trigonal VAsBr [P3m1, #156], isolated sheet, 2 layers; LDA; total magnetic moment per atom: 0.17 μB per atom